Simulation summary

Task: estimate the MS0 result for Hf$_3$O$_8$Zr (I-42m, No. 121).
Answer: energy of mixing from HfO2 and ZrO2 in the P42/nmc structure 0.832 meV/atom